DFT results

Within RPBE at r2SCAN's lattice, a silicon–vacancy defect pair (SiGa–VAs) in CuAu-type In0.5Ga0.5As (In and Ga in alternate (001) planes (the real alloy is mostly random), charge 0, Cs symmetry) is found to have a mean Si–As distance over 3 neighbors of the defect Si atom in a 64-site cell with one k-point of 2.462 Å.